DFT results

ZnAl2SnSb4 (I-4) by r2SCAN+rVV10 -> theoretical density 5.00 g cm⁻³, energy relative to competing phases 4 meV per atom, atomization energy per atom 3.13 eV per atom
BeGeN2 (Pna21) by DFT (r2SCAN) -> energy relative to competing phases -161 meV per atom
GaSCl (P3c1), (11-20) face by r2SCAN+D4 (remark: perhaps lowered by a distortion) -> surface energy 0.57 J m-2
La3SnN (Pm-3m) by DFT (r2SCAN) -> volume per atom 26.7 Å³/atom